Compound	Symmetry	Theory	Result
Ir₆SnZn₅	Immm, #71	DFT (r2SCAN)	occupation n_5d per Ir atom 8.4; normalized first moment of the occupied Ir 5d projected density of states about EF -2.45 eV; occupation n_3d per Zn atom 10; normalized first moment of the occupied Zn 3d projected density of states about EF -6.92 eV; occupation n_5s per Sn atom 1.3; normalized first moment of the occupied Sn 5s projected density of states about EF -9.01 eV
BaBiO(BO3)	C2/m	DFT (r2SCAN)	B/G ratio 1.99; compressional wave velocity 3.70 km s⁻¹; vt 2.03 km s⁻¹; average sound velocity 2.26 km s⁻¹; θD 269 K; minimum lattice thermal conductivity 0.69 W/m·K